Calculated properties

trigonal RuCu2Al3 in P-3m1 / LDA (VWN) / electronic density of states near the Fermi level (within about 0.2 eV): 0.309 states/eV per atom
trigonal Ba2CN2H2 in P-3m1 / hybrid DFT (HSE06) / calculated lowest direct band-gap energy E_dir: 4.290 eV / polycrystalline shear modulus in the Voigt-Reuss-Hill approximation: 11.53 GPa / E_Hill: 31.53 GPa / stiffness matrix element C11: 64.17 GPa / stiffness matrix element C12: 25.00 GPa / stiffness matrix element C13: 27.21 GPa